monoclinic ordered MgBr0.5Cl1.5 [Pm, #6]
functional: HSE06@PBE
calculated band gap: 6.1 eV